| compound | symmetry | functional | elastic stiffness constant C13 [GPa] | elastic stiffness constant C33 [GPa] | elastic stiffness constant C44 [GPa] | isotropically averaged Drude plasma energy [eV] | in-plane Drude plasma frequency [eV] | intraband plasma frequency ω_p (E ∥ c) [eV] |
|---|---|---|---|---|---|---|---|---|
| LiCu₂ | P6/mmm, #191 | DFT (PBEsol) | 25.60 | 218.0 | 4.08 | 7.758 | 7.363 | 8.494 |